rev-vdW-DF2 run on trigonal WTiSSe2Te in P3m1, No. 156 finished: density ρ = 7.040 g/cc, ⟨d_NN⟩ = 2.576 angstrom, length of lattice vector a = 3.406 angstrom, length of lattice vector c = 25.79 angstrom, average distance from the Ti site to its 6 nearest neighbors = 2.510 angstrom
r²SCAN+D3(BJ) run on C8H19AlCl2N2 in P21 (remark: doubtful: the cell isn't fully relaxed) finished: formation energy from the elements = -0.36 eV per atom